Computed values

| compound | system | theory | remark | ⁷¹Ga quadrupole coupling C_Q (eQV_zz/h) [MHz] | asymmetry ηQ of the quadrupole coupling tensor |
|---|---|---|---|---|---|
| amorphous oxide of In and Ga in the atomic ratio 1:5 | Ga atom (bonded to 4 O; 3.86 Å from the defect) at interstitial H (charge -1; as H on metal; nearest metals Ga at 1.6 Å, In at 2.1 Å, Ga at 3.0 Å, Ga at 3.0 Å and Ga at 3.3 Å) | DFT-r2SCAN | such values missed their lab check; a learned potential made the glass; usually not the lowest form at this charge | 10.2 | 0.36 |
| Ga2O3 (amorphous) | Ga atom (neighbours O at 1.83, 1.86 and 1.87 Å; H at 1.55 Å; nearest metal Ga at 3.04 Å; 1.55 Å from the defect) at an O vacancy with one H 2.9 Å away (charge -1; as H on metal; the missing O was bonded to 3 Ga; the metals nearest to the vacant site are Ga at 1.3 Å, Ga at 1.6 Å, Ga at 2.6 Å, Ga at 3.5 Å and Ga at 3.5 Å) | HSE06 on r2SCAN geometries | such values missed their lab check; a learned potential made the glass; metals trap two of the electrons | 15.4 | 0.86 |
| amorphous oxide of Ga and Zn in the atomic ratio 5:1 | Ga atom (bonded to 4 O; 2.43 Å from the defect) at interstitial H (charge +1; as a hydroxyl; nearest metals Ga at 2.4 Å, Ga at 2.4 Å, Ga at 2.4 Å, Ga at 2.5 Å and Ga at 2.9 Å) | DFT-r2SCAN | such values missed their lab check; a learned potential made the glass | -23.2 | 0.34 |